[GGA-PBEsol] C5 Hf2 Ta3 (R-3m), N_{C} defect (site 2 of 3), 20% N-doped: a = 3.175 angstrom, lattice parameter c = 38.83 angstrom, mean dopant–neighbour distance over the 6 closest atoms = 2.268 angstrom, volumetric strain based on volume per atom = -0.896 %
[GGA-PBEsol] Al2 N5 Sc3 (R-3m): a = 3.060 angstrom, lattice parameter c = 37.15 angstrom
[PBE+D3(BJ)] sudovikovite (PtSe2), +1.6% biaxial strain in the (0001) plane: a = 3.832 angstrom, lattice parameter c = 4.715 angstrom [lab value: unstrained PtSe2 (CdI2 type, P-3m1): a = 3.732, c = 5.072 Å]
[GGA-PBEsol] Cd1 S2 Zn1 (R3m): a = 3.936 angstrom, lattice parameter c = 19.52 angstrom, ρ = 4.603 g/cc, average distance from each atom to its closest neighbor = 2.369 angstrom, minimum atomic pair distance r_min = 2.310 angstrom